DFT results

gaseous Y(EtCp)2 (name: bis(ethylcyclopentadienyl)yttrium) was studied in ωB97M-V//ωB97X-D3(BJ), where its weight of Y-centered 5s orbitals in the vertical-ionization hole orbital equals 50 %, its weight of Y-centered 4d orbitals in the vertical-ionization hole orbital equals 34 %, its weight of C-centered 2p orbitals in the vertical-ionization hole orbital equals 5 %, its contribution from outside the free atoms' occupied shells to the orbital emptied by vertical ionisation equals 11 % and its rms radius of the orbital vacated by ionization without geometry relaxation equals 2.1 Å.
gaseous YH2 (name: yttrium dihydride) was studied in ωB97M-V//ωB97X-D3(BJ), where its weight of Y-centered 5s orbitals in the vertical-ionization hole orbital equals 52 %, its weight of Y-centered 4d orbitals in the vertical-ionization hole orbital equals 27 %, its contribution from outside the free atoms' occupied shells to the orbital emptied by vertical ionisation equals 17 % and its rms radius of the orbital vacated by ionization without geometry relaxation equals 1.9 Å.